The (001) facet of HfTi4C5 [I4/m, no. 87] (film 8.7 angstroms in thickness) was studied in HSE (remark: doubtful: it includes the strain energy of another functional's geometry), where its surface energy equals 1.80 J m-2.
The (11-20) facet of RhTeS2 [R-3m, no. 166] (film 3.5 angstroms in thickness) was studied in HSE (remark: doubtful: it includes the strain energy of another functional's geometry), where its surface energy equals 0.56 J m-2.
Within r²SCAN, the (100) facet of CaScSe2 [P4/nmm, no. 129] (film 9.9 angstroms in thickness) is found to have a surface energy of 0.87 J m-2.
The (10-10) facet of UHg2 [P6/mmm, no. 191] (film 8.8 angstroms in thickness) was studied in HSE (remark: doubtful: it includes the strain energy of another functional's geometry), where its surface energy equals 0.93 J m-2.
Within HSE12s+SOC, the (110) facet of Ir2InGa [P4/mmm, no. 123] (film 8.4 angstroms in thickness) (remark: doubtful: it includes the strain energy of another functional's geometry) is found to have a surface energy of 1.80 J m-2.
The (010) facet of Zr2RhAu6 [C2/m, no. 12] (film 7.7 angstroms in thickness) was studied in r²SCAN, where its surface energy equals 1.56 J m-2.
The (110) surface of IrPtSi [F-43m] (9.9 Å film) was studied in HSE (remark: doubtful: it includes the strain energy of another functional's geometry), where its surface energy equals 2.25 J m-2.
Within GGA-PBEsol, the (100) facet of orthorhombic CrB (film 8.7 angstroms in thickness) is found to have a surface energy of 4.57 J m-2.